First-principles data

Crystal & System & Theory & Remark & ¹⁷O quadrupole coupling C_Q (eQV_zz/h) [MHz] & EFG asymmetry parameter η \\
\hline
amorphous phase of InGaZnO₄ (3 K/ps quench) & O atom (bonded to 2 Ga and 2 Zn; 3.04 Å from the defect) at interstitial H (charge +1; as a hydroxyl; nearest metals Zn at 2.5 Å, Zn at 2.6 Å, In at 2.7 Å, Zn at 2.9 Å and Zn at 3.0 Å) & r2SCAN & such values missed their lab check; a learned potential made the glass & 3.06 & 0.32 \\